Calculated properties

LAK on r2SCAN geometries run on non-crystalline Ga-Zn oxide of metal composition Ga:Zn = 1:5, O atom (bonded to 1 Ga and 2 Zn; 2.98 Å from the defect) at an O vacancy with one H 2.8 Å away (charge -1; as H on metal; the missing O was bonded to 1 Ga and 2 Zn; the metals nearest to the vacant site are Zn at 1.5 Å, Ga at 1.6 Å, Zn at 1.9 Å, Zn at 3.2 Å and Zn at 3.5 Å) (remark: such values missed their lab check; a learned potential made the glass; metals trap two of the electrons, and in HSE06 such forms are almost never as stable as charge +1) finished: ¹⁷O NMR quadrupolar coupling parameter C_Q = 4.33 MHz